Calculated properties

Within r²SCAN + spin-orbit coupling, free holes in rhombohedral caesium lead fluoride is found to have a S at carrier concentration 1e+18 cm⁻³ and T = 900 K of 602 μV K⁻¹, a S at carrier concentration 1e+19 cm⁻³ and T = 900 K of 404 μV K⁻¹, a S at carrier concentration 1e+20 cm⁻³ and T = 900 K of 216 μV K⁻¹ and a S at carrier concentration 1e+21 cm⁻³ and T = 900 K of 90 μV K⁻¹.

Within r²SCAN + spin-orbit coupling, electrons in the conduction band of ordered Hf0.75Zr0.25S2 (space group #166) (remark: The undoped crystal's own electrons and holes change the coefficient by 10 μV/K or more up to 10¹⁸ per cm³ at 900 K, and the second set's often at heavier doping and lower temperature too. Those values hang on the gap, and on giving electrons and holes the same relaxation time. r2SCAN usually makes a gap too narrow. HSE06 gives these bands a gap of 1.69 eV) is found to have a S at carrier concentration 1e+18 cm⁻³ and T = 900 K of -670 μV K⁻¹, a S at carrier concentration 1e+19 cm⁻³ and T = 900 K of -498 μV K⁻¹, a S at carrier concentration 1e+20 cm⁻³ and T = 900 K of -303 μV K⁻¹ and a S at carrier concentration 1e+21 cm⁻³ and T = 900 K of -130 μV K⁻¹.

Electrons in the conduction band of BaSrOTe (space group #129) was studied in HSE06 + spin-orbit coupling, where its S at carrier concentration 1e+18 cm⁻³ and T = 900 K equals -529 μV K⁻¹, its S at carrier concentration 1e+19 cm⁻³ and T = 900 K equals -333 μV K⁻¹ and its S at carrier concentration 1e+20 cm⁻³ and T = 900 K equals -150 μV K⁻¹.

Electrons in the conduction band of cubic caesium tin bromide was studied in r²SCAN + spin-orbit coupling (remark: The undoped crystal's own electrons and holes change the coefficient by 10 μV/K or more up to 10¹⁸ per cm³ at 600 K and up to 10¹⁹ at 900 K, and the second set's often at heavier doping and lower temperature too. Those values, of which some even have their sign reversed, hang on the gap, and on giving electrons and holes the same relaxation time. r2SCAN usually makes a gap too narrow. HSE06 gives these bands a gap of 0.34 eV), where its S at carrier concentration 1e+18 cm⁻³ and T = 900 K equals 19 μV K⁻¹, its S at carrier concentration 1e+19 cm⁻³ and T = 900 K equals -237 μV K⁻¹ and its S at carrier concentration 1e+20 cm⁻³ and T = 900 K equals -165 μV K⁻¹.

Within HSE06 + spin-orbit coupling, electrons in the conduction band of Y4Al4O11 (space group #6) is found to have a S at carrier concentration 1e+18 cm⁻³ and T = 900 K of -731 μV K⁻¹, a S at carrier concentration 1e+19 cm⁻³ and T = 900 K of -533 μV K⁻¹, a S at carrier concentration 1e+20 cm⁻³ and T = 900 K of -336 μV K⁻¹ and a S at carrier concentration 1e+21 cm⁻³ and T = 900 K of -146 μV K⁻¹.

Free holes in Ca5Ge2N6 (space group #15) was studied in HSE06 + spin-orbit coupling, where its S at carrier concentration 1e+18 cm⁻³ and T = 900 K equals 746 μV K⁻¹, its S at carrier concentration 1e+19 cm⁻³ and T = 900 K equals 548 μV K⁻¹, its S at carrier concentration 1e+20 cm⁻³ and T = 900 K equals 351 μV K⁻¹ and its S at carrier concentration 1e+21 cm⁻³ and T = 900 K equals 161 μV K⁻¹.

Within r²SCAN + spin-orbit coupling, free holes in Sn4TeSe2S (space group #10) (remark: The undoped crystal's own electrons and holes change the coefficient by 10 μV/K or more up to 10¹⁹ per cm³ at 300 K, up to 10²⁰ at 600 K and up to 10²⁰ at 900 K, and the second set's often at heavier doping and lower temperature too. Those values, of which some even have their sign reversed, hang on the overlap, and on giving electrons and holes the same relaxation time. r2SCAN can close a real gap. HSE06 gives these bands no gap) is found to have a S at carrier concentration 1e+18 cm⁻³ and T = 900 K of 9 μV K⁻¹, a S at carrier concentration 1e+19 cm⁻³ and T = 900 K of 17 μV K⁻¹, a S at carrier concentration 1e+20 cm⁻³ and T = 900 K of 97 μV K⁻¹ and a S at carrier concentration 1e+21 cm⁻³ and T = 900 K of 103 μV K⁻¹.

Electrons in the conduction band of Y3CuO6 (space group #2) was studied in HSE06 + spin-orbit coupling, where its S at carrier concentration 1e+18 cm⁻³ and T = 900 K equals -747 μV K⁻¹, its S at carrier concentration 1e+19 cm⁻³ and T = 900 K equals -548 μV K⁻¹, its S at carrier concentration 1e+20 cm⁻³ and T = 900 K equals -350 μV K⁻¹ and its S at carrier concentration 1e+21 cm⁻³ and T = 900 K equals -155 μV K⁻¹.

Free holes in ordered MoSe0.5S1.5 (space group #156) was studied in HSE06 + spin-orbit coupling, where its S at carrier concentration 1e+18 cm⁻³ and T = 900 K equals 586 μV K⁻¹, its S at carrier concentration 1e+19 cm⁻³ and T = 900 K equals 404 μV K⁻¹, its S at carrier concentration 1e+20 cm⁻³ and T = 900 K equals 215 μV K⁻¹ and its S at carrier concentration 1e+21 cm⁻³ and T = 900 K equals 94 μV K⁻¹.

Within HSE06 + spin-orbit coupling, free holes in Na(H3PO4)(HSO4) (space group #4) (remark: The holes are so heavy that they may hop rather than move in bands, which the calculation assumes) is found to have a S at carrier concentration 1e+18 cm⁻³ and T = 900 K of 855 μV K⁻¹, a S at carrier concentration 1e+19 cm⁻³ and T = 900 K of 656 μV K⁻¹, a S at carrier concentration 1e+20 cm⁻³ and T = 900 K of 458 μV K⁻¹ and a S at carrier concentration 1e+21 cm⁻³ and T = 900 K of 258 μV K⁻¹.

Electrons in the conduction band of K2PtH4 (space group #136) was studied in r²SCAN + spin-orbit coupling, where its S at carrier concentration 1e+18 cm⁻³ and T = 900 K equals -740 μV K⁻¹, its S at carrier concentration 1e+19 cm⁻³ and T = 900 K equals -541 μV K⁻¹, its S at carrier concentration 1e+20 cm⁻³ and T = 900 K equals -344 μV K⁻¹ and its S at carrier concentration 1e+21 cm⁻³ and T = 900 K equals -158 μV K⁻¹.

Holes in Ge2Sb2Se5 (space group P-3m1) was studied in HSE06 + spin-orbit coupling, where its S at carrier concentration 1e+18 cm⁻³ and T = 900 K equals 125 μV K⁻¹, its S at carrier concentration 1e+19 cm⁻³ and T = 900 K equals 361 μV K⁻¹, its S at carrier concentration 1e+20 cm⁻³ and T = 900 K equals 245 μV K⁻¹ and its S at carrier concentration 1e+21 cm⁻³ and T = 900 K equals 104 μV K⁻¹.

Free holes in Rb2PtTe2 (space group #71) was studied in HSE06 + spin-orbit coupling, where its S at carrier concentration 1e+18 cm⁻³ and T = 900 K equals 736 μV K⁻¹, its S at carrier concentration 1e+19 cm⁻³ and T = 900 K equals 539 μV K⁻¹, its S at carrier concentration 1e+20 cm⁻³ and T = 900 K equals 344 μV K⁻¹ and its S at carrier concentration 1e+21 cm⁻³ and T = 900 K equals 171 μV K⁻¹.

Electrons in the conduction band of SrZnCl4 (space group #88) was studied in r²SCAN + spin-orbit coupling, where its S at carrier concentration 1e+18 cm⁻³ and T = 900 K equals -642 μV K⁻¹, its S at carrier concentration 1e+19 cm⁻³ and T = 900 K equals -446 μV K⁻¹, its S at carrier concentration 1e+20 cm⁻³ and T = 900 K equals -267 μV K⁻¹ and its S at carrier concentration 1e+21 cm⁻³ and T = 900 K equals -115 μV K⁻¹.

Electrons in MgSnSb2 (space group I-42d) was studied in HSE06 + spin-orbit coupling, where its S at carrier concentration 1e+18 cm⁻³ and T = 900 K equals -566 μV K⁻¹, its S at carrier concentration 1e+19 cm⁻³ and T = 900 K equals -395 μV K⁻¹, its S at carrier concentration 1e+20 cm⁻³ and T = 900 K equals -236 μV K⁻¹ and its S at carrier concentration 1e+21 cm⁻³ and T = 900 K equals -103 μV K⁻¹.

Within r²SCAN + spin-orbit coupling, free holes in cinnabar-type mercury(II) telluride (remark: The undoped crystal's own electrons and holes change the coefficient by 10 μV/K or more up to 10¹⁸ per cm³ at 600 K and up to 10¹⁹ at 900 K, and the second set's often at heavier doping and lower temperature too. Those values, of which some even have their sign reversed, hang on the gap, and on giving electrons and holes the same relaxation time. r2SCAN usually makes a gap too narrow. HSE06 gives these bands a gap of 0.89 eV) is found to have a S at carrier concentration 1e+18 cm⁻³ and T = 900 K of -197 μV K⁻¹, a S at carrier concentration 1e+19 cm⁻³ and T = 900 K of 348 μV K⁻¹, a S at carrier concentration 1e+20 cm⁻³ and T = 900 K of 290 μV K⁻¹ and a S at carrier concentration 1e+21 cm⁻³ and T = 900 K of 122 μV K⁻¹.